Computed values

With DFT (r2SCAN), we obtain for Hg3ZnSTe3 (space group R3m) (biaxial ε∥ = +1.2%, (11-20) plane) a strain energy Es of 1.838 meV atom⁻¹ and a half-trace of the in-plane stress tensor (compression negative) of 0.804 GPa.
With SevenNet-0 (machine-learned potential), we obtain for RbO2Cl (space group Cmcm) (biaxial ε∥ = -0.5%, (001) plane) (remark: doubtful: it relaxed to a cell whose proportions differ from the given one's by over 8%) a strain energy Es of 0.091 meV atom⁻¹ and a half-trace of the in-plane stress tensor (compression negative) of -0.134 GPa.
Calculations on CaIrSn (space group P4/nmm) (+3% biaxial strain in the (001) plane) with PET-OMat-S (machine-learned potential) yield a strain energy Es of 18.48 meV atom⁻¹ and a half-trace of the in-plane stress tensor (compression negative) of 3.881 GPa.
Calculations on InS (space group Pnnm) (biaxial ε∥ = -1.6%, (001) plane) with DFT (PBEsol) (remark: doubtful: it relaxed to a cell whose proportions differ from the given one's by over 8%) yield a strain energy Es of 3.957 meV atom⁻¹ and a half-trace of the in-plane stress tensor (compression negative) of -1.646 GPa.
Calculations on TiNbRu2 (space group P4/mmm) (shear strain of +3.6% between the [100] and [001] directions) with PET-OMAD-S (machine-learned potential) yield a strain energy Es of 4.704 meV atom⁻¹ and a τ of 2.837 GPa.
With PET-OMat-S (machine-learned potential), we obtain for Ga2Al2N3P (space group P3m1) (+1.6% biaxial strain in the (0001) plane) a strain energy Es of 5.339 meV atom⁻¹ and a half-trace of the in-plane stress tensor (compression negative) of 4.022 GPa.
With DFT-LDA, we obtain for Ca2SnTe3 (space group Immm) (uniaxial strain ∥ [010]: -2%) a strain energy Es of 4.886 meV atom⁻¹ and a uniaxial stress σ (positive in tension) of -2.662 GPa.
Calculations on Ba3CaTa2O9 (space group P-3m1) (+3% shear strain between [1-100] and [11-20]) with DFT (PBEsol) yield a strain energy Es of 3.278 meV atom⁻¹ and a τ of 2.420 GPa.